Computed values

Task: estimate the r2SCAN result for Nb on Dy's site in Dy2O3 (Ia-3) (on the 8a site with 6 O neighbours at a mean 2.28 Å).
Answer: distance from the Nb atom to its nearest neighbour, O (charge 0) 2.19 Å, displacement of the Nb atom from the lattice site (charge 0) 0.00 Å, distance from the Nb atom to its nearest neighbour, O (charge -1) 2.31 Å and displacement of the Nb atom from the lattice site (charge -1) 0.01 Å